First-principles data

compound	symmetry	case	theory	cell volume per atom [Å³ per atom]
trigonal GeSb₄Se₇	P3̄m1, No. 164	P = 4 GPa	LDA	23